Calculated properties

Cl/Si(100)-(2×1) with Cl-Si-Si-Cl dimers, etch step (*Si)2(*SiCl)SiCl + HCl(g) → (*Si)(*SiCl)SiCl2 + *SiH (HCl breaking the Si-Si back bond; doped with As; As in place of a subsurface Si, two bonds from the site), 1.18 nm² cell
functional: r²SCAN+rVV10
remark: a state is metallic, and so sensitive to the k-mesh; other bonds change too
zero-point energy correction to the barrier relative to the adsorbed reactant: -0.02 eV
ΔZPE (separated reactants → TS): -0.01 eV

α-cristobalite SiO$_2$(101) at a single-silanol coverage of 4.9 groups/nm², etch step (*O)SiCl3 + Cl2(g) → *OCl + SiCl4(g) (Cl2 breaking the last Si-O back bond; once the site has reacted with 2 HCl), 1.63 nm² cell
functional: r²SCAN+rVV10
zero-point energy correction to the barrier relative to the adsorbed reactant: -0.01 eV
ΔZPE (separated reactants → TS): 0.00 eV
zero-point energy correction to the adsorption energy prior to reaction: 0.01 eV
ΔZPE of reaction (isolated reactants to isolated products): -0.01 eV

Ge(100) (2×1) dimer surface, one SH and one H per dimer, SH on the same-side atom of successive dimers, reaction S-H* + ZnEt2 → S-ZnEt* + C2H6 (first ligand exchange), 1.28 nm² cell
functional: r²SCAN+rVV10
ZPE correction to the activation barrier, relative to the adsorbed state: -0.05 eV
ZPE(TS) − ZPE(separated reactants): -0.04 eV
ZPE correction to the adsorption energy of the unreacted adsorbed state: 0.01 eV
ΔZPE of reaction (separated reactants → separated products): 0.08 eV

hydroxylated α-Al2O3(0001), with 15.3 bridging OH per nm², reaction Fe(CO)5 → Fe(CO)4* + CO (neutral ligand's displacement), 1.37 nm² cell
functional: r²SCAN+rVV10
ZPE correction to the activation barrier, relative to the adsorbed state: -0.08 eV
ZPE(TS) − ZPE(separated reactants): -0.06 eV
ZPE correction to the adsorption energy of the unreacted adsorbed state: 0.02 eV
ΔZPE of reaction (separated reactants → separated products): -0.08 eV